Simulation summary

Task: estimate the PBEsol result for cubic VCoSi (F-43m) (+2.4% biaxial strain in the (001) plane, other dimensions held).
Answer: total energy per atom referenced to zero strain 20.95 meV per atom and average in-plane stress (tensile positive) 10.41 GPa